First-principles data

NH2NH adsorbed on Ru(10-15) precovered with 1.2 dmpd per nm² (1.69 nm² cell, dmpd: 2,4-dimethylpentadienyl) was studied in r2SCAN+rVV10//rev-vdW-DF2 (remark: the same calculation in rev-vdW-DF2 missed its lab check on clean surfaces), where its ΔE$_{form}$ (ref. NH$_{3}$(g) and H$_{2}$(g)) equals 0.26 eV.
Within RPBE//rev-vdW-DF2, CH$_{2}$OH* on CH$_{2}$CHCH$_{2}$-precovered Ir(111), 2.9 CH$_{2}$CHCH$_{2}$ nm⁻² (1.03 nm² cell) (remark: the same calculation in rev-vdW-DF2 missed its lab check on clean surfaces) is found to have a formation energy taking CH$_{4}$(g), H$_{2}$O(g) and H$_{2}$(g) as reference states of 2.31 eV and an adsorption energy difference from the bare surface (positive if weaker) of 0.70 eV.
SiH$_{3}$SiH$_{2}$SiH$_{2}$ adsorbed on the Si-terminated (110) face of Mo$_{3}$Si after preadsorption of 3.7 N(CH$_{3}$)$_{2}$ species per nm² (1.35 nm² cell) was studied in rev-vdW-DF2 (remark: this method missed its lab check on clean surfaces; the layer rearranges into a higher form than its reference, and a lower one may exist; the search may have missed a lower arrangement of the layer), where its ΔE$_{form}$ (ref. SiH$_{4}$(g) and H$_{2}$(g)) equals -1.53 eV.
Within DFT-HSE06, H_i close to the Si(001)–HfO$_{2}$ boundary (7.9 Å into the Si from interface 2, the lower (001) face of Si against HfO2, bonded to 2 Si at charge +1, bonded to 1 Si at charge -1, Fermi level at the VBM of Si, against H2 molecules) (remark: one site in one model; not checked against measurements) is found to have an E^f (q = +1) of 0.85 eV and an E^f (q = 0) of 1.70 eV.